First-principles data

Compound  System  Functional  Remark  Longest Ru-Cl bond length within the adsorbate [Å]
RuCl2(CO)3 adsorbed on Al-terminated RuAl(100) precovered with 14.9 Al per nm²  1.61 nm² cell  rev-vdW-DF2  the surface itself rearranges; it may split as it lands; the layer is metastable  2.83